Simulation summary

Q: What does HLE17 give for trigonal Al1 H1 Ra1 Si1 (P3m1)?
A: The photon energy at which the absorption coefficient reaches 10 μm⁻¹ is 1.793 eV, the reflectance R at λ = 589 nm is 38.45 %, the refractive index at 589 nm is 4.083, the imaginary part of the refractive index at 589 nm is 0.833, the refractive index at 193 nm is 0.946 and the imaginary part of the refractive index at 193 nm is 1.680.

Q: What does DFT-HSE06 give for orthorhombic ordered CdSe₀.₁₂₅Te₀.₈₇₅ (Pmm2)?
A: The photon energy at which the absorption coefficient reaches 10 μm⁻¹ is 2.801 eV, the reflectance R at λ = 589 nm is 24.05 % and the imaginary part of the refractive index at 589 nm is 0.268.